α-cristobalite SiO2(101) with 4.9 single silanols per nm², N atom (in a molecule with no bond to the surface; bonded to 2 C and Si; accepting an H bond from O) of intact adsorbed SiMe3(NEt2), coverage 0.61 per nm²
functional: r2SCAN ΔSCF on r2SCAN+rVV10 geometries
remark: its lab check passed, but had no case like this
core-level N 1s binding energy (from the vacuum level of the adsorbate-free surface, calibrated to one measured line): 403.97 eV